Simulation summary

Crystal  Space group  Case  Theory  Volume [Å³ per atom]
SiTe2  Cmmm, No. 65  non-spin-polarized  r2SCAN+rVV10  32.6